DFT results

Compound & Space group & Functional & Result \\
\hline
orthorhombic CaSn$_{4}$Te$_{5}$ & Immm, No. 71 & r²SCAN shifted to the HSE06 gap+SOC & RI at 589 nm (along a) 3.84; refractive index n along [010] at λ = 589 nm 3.18; refractive index n$_{c}$ at 589 nm 3.55 \\
monoclinic NaBi(CO$_{3}$)$_{2}$ & C2/c, No. 15 & r2SCAN & effective mass of holes at 5° to the bc-plane normal 2.3 m0; hole effective mass along the b axis 5.9 m0; valence-band hole effective mass at an angle of 5° to c 9.4 m0 \\